First-principles data

- Sc$_{2}$O$_{3}$ (P$\bar{3}$m1), (10$\bar{1}$1) facet, 10.3 Å thick film: DFT-r2SCAN conduction band minimum below the vacuum level 1.7 eV
- InGaPSb (P3m1), (11-20) surface, 6.3 Å film: DFT-r2SCAN conduction band minimum below the vacuum level 4.4 eV